Task: estimate the ωB97M-V/SMD//B3LYP-D4 result for the intermediate (IM) on the aqueous-phase pathway for Sn–O bond breaking by H3PO4 in the Sn(OH)3-OSn(OH)3 cluster model of SnO2 (3 further explicit waters, etchant at 1 mol/L, a path on which the metal first binds the new group; at this point: with the bond whole and a new group other than water on the metal).
Answer: Sn-O Wiberg bond order (bond to the leaving group) 0.39, intrinsic atomic orbital charge on the central Sn 1.96 e and intrinsic atomic orbital charge on the leaving O -0.85 e